Simulation summary

With rVV10, we obtain for CuAgS in C2/m (remark: doubtful: the cell and its end members may not have kept one structure) a ΔH_mix relative to Cu2S (C2/m) and Ag2S (C2/m) of 9.623 meV atom⁻¹.